[PBEsol+SOC] Co3Ni2 [R-3m], (11-20) surface, 3.7 Å film: E_vac − EF = 4.55 eV
[HSE06] Sr5InGe2 [Fmmm], neutral Ge-on-In antisite, 32-atom cell: DOS near EF (about ±0.4 eV) = 0.556 states/eV per atom
[PBEsol] ScMo2Al4 [I4/mmm]: lowest zone-centre optic mode frequency (negative when imaginary) = 138.2 cm^-1
[HSE06] Nb4CrN5 [I4/m] (remark: doubtful: it includes the strain energy of another functional's geometry): formation energy = -0.99 eV per atom